Simulation summary

Q: What does DFT-r2SCAN give for Y2ZnSi3 (Imm2)?
A: The compression modulus is 95 GPa.

Task: estimate the r2SCAN+rVV10 result for Ba2GeSe4 (P21/m).
Answer: compression modulus 31 GPa

Q: What does DFT-r2SCAN give for SrY2F8 (C2/m)?
A: The compression modulus is 90 GPa.

Q: What does DFT-r2SCAN give for Zr4Al2S (C2/m)?
A: The compression modulus is 119 GPa.

Task: estimate the r2SCAN+rVV10 result for BiGaTeO6 (P-31c).
Answer: compression modulus 155 GPa

Q: What does DFT-r2SCAN give for Ga2Al2TiO8 (C2/m)?
A: The compression modulus is 175 GPa.

Q: What does DFT-r2SCAN give for Ca2PbO4 (Pbam)?
A: The compression modulus is 118 GPa.

Task: estimate the r2SCAN+rVV10 result for Pt3Bi4Se2 (P31m).
Answer: compression modulus 58 GPa

Q: What does r2SCAN+rVV10 give for Ti2WGa (P4/mmm)?
A: The compression modulus is 164 GPa.

Task: estimate the r2SCAN+rVV10 result for Hf3AlO (Cmcm).
Answer: compression modulus 163 GPa

Q: What does DFT-r2SCAN give for LaRh3Sb2 (C2/m)?
A: The compression modulus is 138 GPa.

Q: What does r2SCAN+rVV10 give for Sr2H3I (P-3m1)?
A: The compression modulus is 37 GPa.